{"formula": "Fr₆At₂Br₃", "sg": "C2/m", "xc": "r²SCAN+rVV10", "n(At 6p) per atom summed over filled states": 5.7, "centre of gravity of the occupied At 6p states with respect to the Fermi energy [eV]": -3.74, "n(Br 4p) per atom summed over filled states": 5.8, "centre of gravity of the occupied Br 4p states with respect to the Fermi energy [eV]": -4.54}
{"formula": "ScAu₄Zn₂Al", "sg": "R3̄m", "xc": "r²SCAN", "bare conduction-electron plasma energy Ep [eV]": 6.55, "lowest of the three principal unscreened plasma energies [eV]": 6.41, "lowest plasmon energy [eV]": 11.83, "Q_LSP (−ε′/ε″) at 633 nm": 0.74, "fraction of incident sunlight absorbed by an opaque specimen [%]": 26, "daylight transmittance of a 10 nm film [%]": 26}
{"formula": "Ca₂Ru₂Zn", "sg": "Immm", "xc": "r²SCAN", "absorption cross section per particle volume (C_abs/V) for a small sphere immersed in water, 400 to 700 nm [μm²/μm³]": 13, "absorption cross section per particle volume (C_abs/V) for a small sphere immersed in water, 700 to 1350 nm [μm²/μm³]": 5.0}
{"formula": "La2MgAg", "sg": "P4/mmm", "xc": "r²SCAN", "ρλ along the worst axis [×10⁻¹⁶ Ω m²]": 20.6}
{"formula": "Pt₂CuSn", "sg": "I4/mmm", "case": "119Sn Mössbauer spectrum", "xc": "r²SCAN", "δIS (Sn, rel. to CaSnO₃ or SnO₂) [mm/s]": 1.20, "tin quadrupole splitting Δ [mm/s]": 0.41, "Vzz at the Sn nucleus [×10²¹ V/m²]": -5.00, "asymmetry parameter of the electric field gradient at Sn": 0.00}
{"formula": "Cs₂Zn₅(HPO₄)₆·4H₂O", "sg": "P1̄", "xc": "r²SCAN+rVV10", "effective mass of electrons [mₑ]": 0.51}
{"formula": "TlAgF₂", "sg": "Amm2", "xc": "r²SCAN", "E_above_hull [meV atom⁻¹]": 52, "crystal binding energy relative to isolated atoms [eV per atom]": 3.18, "D_calc [g/cm3]": 8.65, "energy of formation including the spin-orbit interaction [eV per atom]": -1.467}
{"formula": "LaMgPd₂", "sg": "Pmmn", "xc": "r²SCAN", "mean Bader atomic volume of lanthanum [Å³]": 23.1, "mean Bader atomic volume of magnesium [Å³]": 7.4, "mean Bader atomic volume of palladium [Å³]": 28.5}
{"formula": "CaZr(AsO₄)₂", "sg": "C2/m", "xc": "r²SCAN", "effective electron mass in the b direction [mₑ]": 0.56, "conduction-band effective mass at 3° from the a axis [mₑ]": 1.0, "conduction-band effective mass at 3° from the normal to the (001) plane [mₑ]": 3.5}
{"formula": "SrMnRuAs₂", "sg": "I4̄m2", "xc": "r²SCAN", "Vzz at the As nucleus [×10²¹ V/m²]": -5.69, "asymmetry parameter of the electric field gradient at As": 0.21, "magnitude of e²qQ/h at the As site [MHz]": 42.8, "highest NQR transition frequency for As [MHz]": 21.5}
{"formula": "TiMnAs₂", "sg": "P3̄m1", "xc": "r²SCAN", "absorption cross section per particle volume (C_abs/V) for a small sphere immersed in water, 400 to 700 nm [μm²/μm³]": 16, "absorption cross section per particle volume (C_abs/V) for a small sphere immersed in water, 700 to 1350 nm [μm²/μm³]": 6.3}
{"formula": "KCaMoCl₆", "sg": "P3̄1c", "xc": "r²SCAN+U+rVV10", "effective density of states in the valence band at room temperature [cm^-3]": 6.9e+20, "separation of the two highest valence bands in the VBM spin channel [eV]": 0.00, "energy distance to the opposite-spin VBM [eV]": 0.99}